crystal, system, functional, remark, average displacement of the anions with respect to the cations [Å], effective charge per anion over the polarisation reversal path [e]
wurtzite AlN with 8.33% Hf on the cation sublattice and 8.33% C on the anion sublattice, "no applied stress, one quasirandom Al44Hf4C4N44 supercell, single-domain homogeneous reversal by way of the h-BN-type structure", r²SCAN+rVV10, -, 1.096, -3.04
polar orthorhombic (Pca21) HfO2 with Sr on 3.12% of the cation sites and compensating vacancies on 1.56% of the O sites, "film orientation (111), biaxial strain +2%, one Hf31SrO63 SQS, switching path: uniform, polar ↔ spacer layer swap", r²SCAN+rVV10, -, 0.505, -1.94
wurtzite-type AlN with lutetium substituted on 33.3% of the cation sites, "(0001) thin film, in-plane biaxial strain +2%, one Al32Lu16N48 quasirandom supercell, homogeneous ferroelectric switching along the path through the planar h-BN-like configuration", r²SCAN+rVV10, -, 0.968, -3.07
polar orthorhombic Hf0.5Zr0.5O2 (space group 29) with a cation-site Ce fraction of 6.25%, "(111) layer under equibiaxial strain of +3%, one Hf15Zr15Ce2O64 special quasi-random cell, domain-wall-free switching through Pbcm with oxygen displaced across the cation layers", r²SCAN+rVV10, -, 0.817, -2.05
polar orthorhombic (Pca21) Hf0.5Zr0.5O2 with La on 6.25% of the cation sites and compensating vacancies on 1.56% of the O sites, "(111) layer under equibiaxial strain of -2%, one Hf15Zr15La2O63 special quasi-random cell, domain-wall-free switching through Pbcm with oxygen displaced across the cation layers", r²SCAN+rVV10, -, 0.658, -2.04
polar orthorhombic (Pca21) ZrO2 with Ga on 12.5% of the cation sites and F on 6.25% of the anion sites, "stress-free, one quasi-random Zr28Ga4O60F4 cell, uniform polarization reversal with oxygen crossing the cation planes, through Pbcm", r²SCAN+rVV10, -, 0.843, -1.90
"polar orthorhombic Hf0.5Zr0.5O2 whose cation sites are 6.25% La and 3.12% Si, with 1.56% of the O sites vacant to compensate", "σ = 0, Zr15Hf14La2SiO63 SQS (one configuration), homogeneous P reversal through Pbcm, O anions traversing the metal planes", r²SCAN+rVV10, includes an atom's hop to another site, 0.753, -2.03
polar orthorhombic (Pca21) HfO2, "(011) film at -3% biaxial strain, uniform polarization reversal with the polar and spacer layers swapping roles", r²SCAN+rVV10, -, 0.604, -1.99
polar orthorhombic ZrO2 (space group 29) with a cation-site Ge fraction of 6.25%, "film orientation (001), biaxial strain -1%, one Zr30Ge2O64 SQS, switching path: uniform, polar ↔ spacer layer swap", r²SCAN+rVV10, -, 0.495, -1.98
"polar orthorhombic ZrO2 whose cation sites are 3.12% Y and 3.12% Sc, with 1.56% of the O sites vacant to compensate", "stress-free cell, one SQS of composition Zr30YScO63, uniform +P to -P reversal, polar ↔ spacer layers", r²SCAN+rVV10, -, 0.535, -1.97
Sn-doped polar orthorhombic (Pca2_1) ZrO2 with Sn on 3.12% of the cation sites and uncompensated vacancies on 3.12% of the O sites, "stress-free cell, one SQS of composition Zr31SnO62, uniform +P to -P reversal, polar ↔ spacer layers", r²SCAN+rVV10, -, 0.556, -2.03
polar orthorhombic (Pca21) ZrO2 with Sc on 6.25% of the cation sites and compensating vacancies on 1.56% of the O sites, "film orientation (001), biaxial strain -2%, one Zr30Sc2O63 SQS, switching path: uniform, polar ↔ spacer layer swap", r²SCAN+rVV10, -, 0.563, -2.05
wurtzite-type GaN with magnesium substituted on 25% and titanium on 25% of the cation sites, "no applied stress, one quasirandom Ga24Mg12Ti12N48 supercell, single-domain homogeneous reversal by way of the h-BN-type structure", r²SCAN+rVV10, -, 1.179, -3.00
polar orthorhombic (Pca21) ZrO2 with Ca on 3.12% of the cation sites and compensating vacancies on 1.56% of the O sites, "(001) layer under equibiaxial strain of 0%, one Zr31CaO63 special quasi-random cell, domain-wall-free switching through Pbcm with oxygen displaced across the cation layers", r²SCAN+rVV10, -, 0.704, -2.00
"polar orthorhombic HfO2 whose cation sites are 6.25% La and 6.25% Y, with 3.12% of the O sites vacant to compensate", "stress-free cell, one SQS of composition Hf28La2Y2O62, uniform +P to -P reversal, polar ↔ spacer layers", r²SCAN+rVV10, -, 0.479, -1.95
ZrO2 (Pca2₁), "+2% biaxially strained (001) film, homogeneous polarization reversal, O ions traversing the metal planes, Pbcm path", r²SCAN+rVV10, -, 0.730, -2.09
polar o-ZrO2 co-doped on the cation sublattice with Lu (12.5%) and Nb (12.5%), "stress-free cell, one SQS of composition Zr24Lu4Nb4O64, uniform +P to -P reversal, polar ↔ spacer layers", r²SCAN+rVV10, -, 0.571, -1.97
polar orthorhombic (Pca21) ZrO2 with Gd on 6.25% of the cation sites and compensating vacancies on 1.56% of the O sites, "(001) layer under equibiaxial strain of -3%, one Zr30Gd2O63 special quasi-random cell, domain-wall-free switching through Pbcm with oxygen displaced across the cation layers", r²SCAN+rVV10, -, 0.754, -1.92
"polar orthorhombic ZrO2 whose cation sites are 6.25% Y and 3.12% Si, with 1.56% of the O sites vacant to compensate", "σ = 0, Zr29Y2SiO63 SQS (one configuration), homogeneous P reversal through Pbcm, O anions traversing the metal planes", r²SCAN+rVV10, -, 0.771, -2.01
wurtzite-type AlN with zinc substituted on 8.33% and silicon on 8.33% of the cation sites, "(0001) thin film, in-plane biaxial strain +3%, one Al40Zn4Si4N48 quasirandom supercell, homogeneous ferroelectric switching along the path through the planar h-BN-like configuration", r²SCAN+rVV10, -, 1.087, -3.05
wurtzite-type GaN with magnesium substituted on 4.17% and niobium on 2.08% of the cation sites, "no applied stress, one quasirandom Ga45Mg2NbN48 supercell, single-domain homogeneous reversal by way of the h-BN-type structure", r²SCAN+rVV10, -, 1.270, -2.97
"polar orthorhombic (Pca2_1) ZrO2, Mo on 12.5% of cation sites, compensating cation vacancies on 6.25% of cation sites", "σ = 0, Zr26Mo4O64 SQS (one configuration), homogeneous P reversal through Pbcm, O anions traversing the metal planes", r²SCAN+rVV10, -, 0.886, -1.98
hafnium-doped wurtzite Al0.75Sc0.25N (12.5% of the cation sites) with 4.17% compensating cation vacancies, "no applied stress, one quasirandom Al28Sc12Hf6N48 supercell, single-domain homogeneous reversal by way of the h-BN-type structure", r²SCAN+rVV10, -, 0.854, -3.04
polar orthorhombic (Pca21) Hf0.5Zr0.5O2 with Ba on 3.12% of the cation sites and compensating vacancies on 1.56% of the O sites, "zero stress, single Zr16Hf15BaO63 SQS, homogeneous polarization switching via the tetragonal phase", r²SCAN+rVV10, -, 0.516, -1.97